DFT results

Calculations on a N(O)-Sc(Hf) pair in monoclinic HfO2 (P2_1/c) with PBE0 (remark: N_O–Sc_Hf(+4) has rearranged away from the named sites) yield a binding energy (positive if they attract) (N_O(+4) + Sc_Hf(0) → N_O–Sc_Hf(+4)) of 1.85 eV.